| compound | symmetry | case | method | result |
|---|---|---|---|---|
| CdPSe<sub>3</sub> | No. 148 | under biaxial strain of +2% in the (0001) plane | rev-vdW-DF2 | strain energy 5.805 meV/atom; average of the two in-plane principal stresses (tension taken as positive) 1.828 GPa |
| body-centered tetragonal ZnO | - | uniaxial strain ε = -2.25% along [100] | PET-OMat-S (machine-learned potential) | strain energy 1.445 meV/atom; uniaxial stress σ (positive in tension) -1.514 GPa |